Calculated properties

MgSnZn2O4 in No. 8, Au-on-Zn substitution (site 2 of 2), substitution level 1/8
functional: PBEsol
a-axis length: 12.35 angstrom
unit-cell parameter b: 3.277 angstrom
cell parameter along the c axis: 5.622 angstrom
average nearest-neighbor distance at the 4-coordinate dopant site: 2.350 angstrom
relative change in mean atomic volume: 5.932 %

InBi in No. 129
functional: PBEsol
a-axis length: 4.881 angstrom
cell parameter along the c axis: 4.914 angstrom
density: 9.187 g cm⁻³
nearest-neighbor distance averaged over all atoms: 3.116 angstrom
Bi–neighbour distance averaged over the 4 closest atoms: 3.116 angstrom
lab value: a = 4.963, c = 4.846 Å (87 K)